the reaction MoO2Cl2* → MoO2Cl* + Cl* on Mo(110) precovered with 5.3 H per nm² (1.12 nm² cell) was studied in rev-vdW-DF2 (remark: this method missed its lab check on clean surfaces' barriers; it may split as it lands), where its E_a from the adsorbed reactant equals 0.44 eV.
the dissociation step *Si(CH3)3 → *Si(CH3)2 + *CH3 on the (0001) facet of Ru was studied in optB88-vdW//rev-vdW-DF2 (remark: the same calculation in rev-vdW-DF2 missed its lab check), where its E_a from the adsorbed reactant equals 0.19 eV.
Within r²SCAN+rVV10//rev-vdW-DF2, CH3NC* → CH3* + CN* on the Mo/N-terminated β-Mo2N(001) surface (remark: the same calculation in rev-vdW-DF2 missed its lab check) is found to have an E_a from the adsorbed reactant of 1.33 eV.
Within RPBE//rev-vdW-DF2, the bond scission of adsorbed SiHF2 that gives SiHF* and F* on iridium (111) is found to have an E_a from the adsorbed reactant of 1.51 eV.
Within RPBE//rev-vdW-DF2, the bond-breaking step that turns adsorbed CH3CH(CH3)NCCHN into adsorbed CH3C(CH3)NCCHN plus hydrogen adatom on Al/Co-terminated CoAl(110) is found to have an E_a from the adsorbed reactant of 1.00 eV.
the transformation of surface-bound Ti(NH)I2 into surface-bound Ti(HI)NI on the nitrogen/titanium-terminated (100) face of TiN was studied in RPBE//rev-vdW-DF2, where its E_a from the adsorbed reactant equals 2.87 eV.
SiF4* → SiF3* + F* on the Si-terminated (10-11) surface of hexagonal MoSi2 was studied in optB88-vdW//rev-vdW-DF2 (remark: the same calculation in rev-vdW-DF2 missed its lab check), where its E_a from the adsorbed reactant equals 1.00 eV and its transition-state energy referenced to the vapor-phase reactant equals 0.70 eV.
the surface reaction HCOOH_ads → HCOO_ads + H_ads on Rh(111) with 4.0 × 10¹⁴ cm⁻² of preadsorbed C (simulation cell of 1.01 nm² in the surface plane) was studied in rev-vdW-DF2 (remark: this method missed its lab check on clean surfaces' barriers), where its E_a from the adsorbed reactant equals 0.68 eV and its reverse activation barrier from the separately adsorbed products equals 0.89 eV.
Within optB88-vdW//rev-vdW-DF2, the reaction COOH* → CO2* + H* on Ru/Si-terminated CsCl-type RuSi(110) (remark: the same calculation in rev-vdW-DF2 missed its lab check) is found to have an E_a from the adsorbed reactant of 1.04 eV.
Within rev-vdW-DF2, the reaction Al(CH3)* → Al* + CH3* on Al-terminated Al3Ti(110) (remark: this method missed its lab check) is found to have an E_a from the adsorbed reactant of 1.08 eV.
Within rev-vdW-DF2, dissociation of adsorbed C2H4 into CH2CH* and H* on Si-terminated CoSi2(111) (remark: this method missed its lab check) is found to have an E_a from the adsorbed reactant of 0.89 eV and a transition-state energy referenced to the vapor-phase reactant of 0.13 eV.
splitting of SiH3OC(CH3)(CHC(CH3)(O))* on Cu(111) into co-product adsorbates acetylacetonate (acac*) and SiH3* (acac: acetylacetonate) was studied in RPBE//rev-vdW-DF2 (remark: a lower, chelated state may have been missed; it probably has a faster way to split; the reactant is unbound in this method, so this means little), where its E_a from the adsorbed reactant equals 0.60 eV.
Within rev-vdW-DF2, the reaction CH* → C* + H* on Si-terminated TaSi2(10-12) (remark: this method missed its lab check; the surface itself rearranges) is found to have an E_a from the adsorbed reactant of 1.45 eV.
Within rev-vdW-DF2, the reaction star-C4* → CCC* + C* on Si-terminated C54-TiSi2(111) (star-C4: three bare carbon atoms around a fourth) (remark: this method missed its lab check; the surface itself rearranges) is found to have an E_a from the adsorbed reactant of 0.99 eV.